Formula  Symmetry  Method  Result
cotunnite-type PbBr2  Pnma, orthorhombic  r2SCAN, averaged at 300 K  mean hole mass 1.85 mₑ
CaFeO2  P-4m2  r2SCAN+rVV10, averaged at 300 K  mean hole mass 1.79 mₑ
WMoTe4  P-6m2  a calculation of effective masses (r2SCAN on HSE06+D3's structure, without spin-orbit coupling)  mean hole mass 1.35 mₑ; density-of-states mass of the electrons 1.42 mₑ; electron mass in the lightest direction 0.36 mₑ; electron mass in the heaviest direction 0.49 mₑ; electrons' distance to the next band at their edge 0.79 eV; density-of-states mass of the holes 1.45 mₑ
YBiTe3  R3m, rhombohedral  r2SCAN+rVV10, averaged at 300 K  mean hole mass 0.62 mₑ
YInS2  R-3m, rhombohedral  r2SCAN+rVV10, averaged at 300 K  mean hole mass 0.32 mₑ
Ba6CdSn3Nb2O18  I4mm, tetragonal  r2SCAN, without spin-orbit coupling, averaged at 300 K  mean hole mass 0.74 mₑ
Hg2SnSe4  I-4, tetragonal  r2SCAN+rVV10, averaged at 300 K  mean hole mass 0.61 mₑ
Sr3Sc2O5Te  P4/mmm, tetragonal  r2SCAN+rVV10, averaged at 300 K  mean hole mass 0.68 mₑ